Formula, Method, Remark, Reaction energy (each species adsorbed separately) [eV]
reaction MoH2Cp2* + O* → MoH2(cyclo[CCHCHCHCH])(Cp)* + OH* on Mo(321), optB88-vdW//rev-vdW-DF2, this method puts whole depositions too far uphill, -0.50